Simulation summary

Within DFT-r2SCAN, the O_i defect in CZr [Fm-3m] (O takes a site of C and pushes that atom out, under 1 bar each of H2O and H2, if no compound forms) (remark: not checked against measurements) is found to have a log10 of the solubility in O atoms per host atom (100 °C) of -13.6, a log10 of the solubility in O atoms per host atom (400 °C) of -7.9 and a log10 of the solubility in O atoms per host atom (800 °C) of -5.0.